[r2SCAN+rVV10] (100) rutile vanadium dioxide surface in P42/mnm, tetragonal, 11.4 Å film (remark: doubtful): vacuum work function = 5.80 eV; vs measured: VO2 (P21/c): work function = 4.81 eV
[PBE] (010) NiPtSi2 surface in Pmc21, orthorhombic, 17.6 Å film: vacuum work function = 4.70 eV
[PBEsol] GeTe in P63/mmc, (10-10) surface, 14.7 Å film: vacuum work function = 4.30 eV; vs measured: GeTe (R3m): work function = 4.8 eV (2e+20 carriers per cm³, p-type, from Al-Al2O3-GeTe junction, tunnelling)
[HSE06] tantalum nitride, film, in (11-20) orientation,, about 10 Å thick, with Nb for the outermost Ta (remark: doubtful: this k-mesh is coarse for a metal): vacuum work function = 4.19 eV
[PBE] 3R-NbS2 in R3m, sheet, 1 layer: vacuum work function = 6.05 eV
[r2SCAN+SOC] (11-20) InAg3 surface in P-6m2, hexagonal, 4.6 Å film: vacuum work function = 4.39 eV
[PBE] W3Ge2Si4 in Fmm2, (100) surface, 9.2 Å film: vacuum work function = 4.40 eV
[r2SCAN+rVV10] (10-10) NbSiC2 surface in P63mc, hexagonal, 11.0 Å film: vacuum work function = 4.13 eV
[PBE+D3(BJ)] Hg2PI in R3m, sheet, 1 layer (remark: doubtful): vacuum work function = 3.98 eV
[PBE] aluminum nitride, Si atom occupying an Al lattice site in a sheet, 1 in 16 (remark: doubtful: the k-mesh, or the interpolation on it, may be too coarse): vacuum work function = 2.36 eV
[r2SCAN] (100) Al5Co2Rh3 surface in C2/m, monoclinic, 18.0 Å film: vacuum work function = 4.50 eV
[LDA] (110) CoFe2Mn surface in P4mm, tetragonal, 3.9 Å film: vacuum work function = 4.16 eV
[r2SCAN] SnPb3, film, in (0001) orientation,, about 11 Å thick, with In for the outermost Pb (remark: doubtful): vacuum work function = 4.26 eV
[PBE] Hg, (001) film, about 8 Å thick, with Li for the outermost Hg: vacuum work function = 3.05 eV
[LDA] ferrous chloride in R-3m, rhombohedral, two-dimensional crystal, 1 layer: vacuum work function = 5.67 eV
[WC] TaS2, Br substituting for S in a sheet, under +1% of biaxial strain in its plane, 1 in 24 (remark: doubtful): vacuum work function = 5.90 eV
[r2SCAN] (110) NaCl-type thorium monosulfide surface, 4.0 Å film: vacuum work function = 3.00 eV; vs measured: ThS (Fm-3m): work function = 3.4 eV (Richardson constant 100 A/cm2K2)
[PBEsol] titanium disilicide, film, in (001) orientation,, about 9 Å thick: vacuum work function = 3.72 eV
[PBE] (0001) Pb2W surface in P6222, hexagonal, 10.2 Å film: vacuum work function = 4.14 eV
[PBE] (111) fluorite-type cobalt disilicide surface in Fm-3m, cubic, 18.6 Å film: vacuum work function = 5.10 eV; vs measured: CoSi2 (Fm-3m): work function = 4.55 eV (polycrystal)
[PBEsol] PdCo, film, in (100) orientation,, about 8 Å thick ({110} on the underlying cubic axes), with Cu for the outermost Pd: vacuum work function = 4.52 eV
[r2SCAN+rVV10] (001) AlMoB MAB phase surface in Cmcm, orthorhombic, 10.8 Å film: vacuum work function = 4.42 eV
[r2SCAN+rVV10] HfSnO4 in Cmmm, (010) surface, 3.5 Å film: vacuum work function = 5.94 eV
[r2SCAN] (110) NiPdSi2 surface in P21/m, monoclinic, 8.6 Å film: vacuum work function = 4.68 eV